First-principles data

crystal, system, method, remark, E(0/-1) − EV in terms of the 4H-SiC valence band edge [eV], E(-1/-2) − EV in terms of the 4H-SiC valence band edge [eV]
an O vacancy near the interface of SiO2 on 4H-SiC(1-100), "1.2 Å into the amorphous SiO2 from interface 2, at a site bonded to 2 Si", r²SCAN, one site in one model; a metastable level in HSE06; the defect moves or rebonds away from this site; the same calculation in HSE06 missed its lab check, 1.98, 2.02